Calculated properties

Q: What does vdW-DF-C09 give for tetragonal ordered MgS$_{0.2}$Se$_{0.8}$ (I4/mmm, No. 139)?
A: The ΔH$_f$ is -1.44 eV per atom.

Task: estimate the SevenNet-l3i5 (machine-learned potential) result for tetragonal CdHgZn$_2$Te$_4$ (P-4m2, No. 115).
Answer: volume 33.0 Å³/atom

Q: What does optB86b-vdW give for tetragonal Pd$_2$HgCu$_3$ (P4/mmm, No. 123)?
A: The DOS within ~0.2 eV of E$_F$ is 0.292 states/eV per atom.

Task: estimate the DFT-HSE06 result for rhombohedral Li$_2$PbGeCl$_6$ (R3, No. 146).
Answer: length of lattice vector a 6.918 angstrom, c 18.63 angstrom, density ρ 3.268 g/cm³ and average nearest-neighbor distance 2.453 angstrom

Q: What does HISS+SOC give for PdNiIn2 (Fm-3m)?
A: The calculated E$_{gap}$ is 0.00 eV.

Task: estimate the AM05 result for rhombohedral ordered Ga$_{0.75}$In$_{0.25}$N (R3m, No. 160).
Answer: volume 12.3 Å³/atom

Q: What does PET-MAD-S 1.6+D3(BJ) (machine-learned potential) give for monoclinic CaZnP (C2/m, No. 12) (ε_[010] = +1%, uniaxial)?
A: The volume is 20.7 Å³/atom.

Q: What does G0W0+BSE give for Ba2YAsO6 (Fm-3m)?
A: The binding energy of the lowest zero-momentum exciton is 0.558 eV and the 589 nm refractive index with excitonic contributions included is 2.033.